formula; symmetry; functional; remark; result
AlCu2Ru; F-43m; WC; doubtful; DOS within ~0.2 eV of EF 0.362 states/eV per atom
Al3NiPt; P3m1; PBEsol; -; "DOS within ~0.2 eV of EF 0.207 states/eV per atom; VRH shear modulus G 81.54 GPa; E_Hill 207.3 GPa; C11 245.3 GPa; C12 103.1 GPa; C13 88.22 GPa"